Computed values

## amorphous SiO2 surface bearing 1.4 free OH groups per square nanometer, etch step (*O)3Si(OH) + HF(g) → (*O)2SiF(OH) + *OH (HF breaking the Si-O back bond), Si site with initial Si-O bond lengths of 1.62, 1.64, 1.64 and 1.66 Å, cleavage of the 1.64 Å bond, 1.45 nm² surface cell
rev-vdW-DF2//r2SCAN+rVV10 results
remark: not checked against measurements; one patch of a glass that a learned potential made; one site of one small amorphous model; the surface is metastable, as it has a lower form
reaction energy ΔEr (product relative to isolated reactants): -0.04 eV
product energy relative to the separated reactants at the best site found: -1.98 eV

## surface reaction HCO_ads → CO_ads + H_ads on single-crystal Mo(321)
optB88-vdW//rev-vdW-DF2 results
remark: not checked against measurements
reaction energy with each species adsorbed separately: -0.40 eV

## Cl-elimination step SiCl2N(C(CH3)(NCH3))(CH3)(ad) → SiClN(C(CH3)(NCH3))(CH3)(ad) + Cl(ad) on the Ru/Si termination of CsCl-structure RuSi(110)
optB88-vdW//rev-vdW-DF2 results
remark: not checked against measurements
reaction energy with each species adsorbed separately: 0.37 eV

## Rh(C2H5)(CO)2* + H* → Rh(CO)2* + C2H6* on RhAl(110) (Al/Rh termination)
r2SCAN+rVV10//rev-vdW-DF2 results
remark: this method puts whole depositions too far uphill
reaction energy with each species adsorbed separately: -0.50 eV

## reaction cyclo[C(CC)CCCHCHCH]* → cyclo[C(C)CCCHCHCH]* + C* on Ru(10-15)
RPBE//rev-vdW-DF2 results
remark: not checked against measurements
reaction energy with each species adsorbed separately: -0.08 eV

## cyclo[C(O)CH2CHCHCHCH2CH2CH]* + O* → cyclo[C(O)CH2CHCHCHCHCH2CH]* + OH* on Cu(111)
rev-vdW-DF2 results
remark: not checked against measurements
reaction energy with each species adsorbed separately: -0.32 eV

## pristine Rh(111) surface, reaction SiH3* → SiH2* + H* (further dissociation; following SiH4 → SiH3* + H*; the grafted Si is bonded to three Rh of the surface), cell cross-section 0.99 nm² parallel to the surface
RPBE//r2SCAN+rVV10 results
remark: not checked against measurements; a ligand had already left the adsorbed group, unlike in the equation; its electronic state is in doubt; r2SCAN+rVV10's magnetism here may be an artefact; the starting fragment isn't quite the equation's
reaction energy (ΔE_rxn): 0.26 eV
E_rxn to the product, at the best site located: 0.14 eV

## a-Si3N4 with 4.3 NH2/nm² and 4.3 NH/nm², reaction NH2* + aniline → NHPh* + NH3, cell footprint 1.16 nm²
ωB97M-V//r2SCAN+rVV10 results
remark: not checked against measurements; its edge-sharing tetrahedra may be unusually reactive; one patch of a glass that a learned potential made; the slab has a lower form
E(adsorbed products) − E(separated reactants): -0.81 eV
overall reaction energy, separated reactants to separated products: -0.32 eV
desorption energy of the gaseous by-product: 0.50 eV